Crystal; Symmetry; Method; Calculated Eg [eV]
hafnium germanate; I4_1/a; HSE06; 6.23